{"formula": "wurtzite AlN", "sg": "P63mc", "case": "Pd on Al's site, charge 0, spin 3/2, about C3v symmetry, nucleus: Pd with 4 N at 2.08 to 2.10 Å, part of the defect and with the most spin", "xc": "DD-PBE0 on HSE06 geometries", "remark": "transition-metal guests' couplings missed their lab check; the orbital term is left out, and may be large", "Pd-105 anisotropic hf coupling b (A_parallel = a_iso + 2b) [MHz]": 1.47}